DFT results

According to vdW-DF3-opt1, SnZnHf₄ (space group P4/nmm) (superlattice with 2/2 periodicity) has a density of states within about 0.4 eV of the Fermi level of 0.690 states/eV per atom.
At the WC level, Ru₃Nb (space group P6₃/mmc) shows a density of states within about 0.4 eV of the Fermi level of 1.181 states/eV per atom.
At the r2SCAN meta-GGA level, Ag2CuNiIn4 (space group P-6m2) (2 + 2 superlattice) shows a density of states within about 0.4 eV of the Fermi level of 0.404 states/eV per atom.
According to r2SCAN meta-GGA, Hf2Zr2C2SeS (space group P3m1) (2 + 2 superlattice) has a density of states within about 0.4 eV of the Fermi level of 0.205 states/eV per atom.